Computed values

crystal & system & theory & remark & result \\
\hline
gaseous MnCp(C2H4)(CO)2 & name: dicarbonyl(cyclopentadienyl)(ethylene)manganese & PBE0-D3(BJ)//ωB97X-D3(BJ) & not checked against measurements & vertical IE 7.25 eV; vertical photodetachment energy of the anion (loosely associated fragments) 1.69 eV \\
gaseous YCl2(NMe2) & name: dichloro(dimethylamido)yttrium & B2GP-PLYP-D3(BJ)//ωB97X-D3(BJ) & not checked against measurements & vertical IE 8.58 eV; adiabatic ionisation energy 7.93 eV; vertical electron affinity 0.85 eV; electron affinity (adiabatic) 1.01 eV; anion vertical electron detachment energy (VEDE) 1.19 eV \\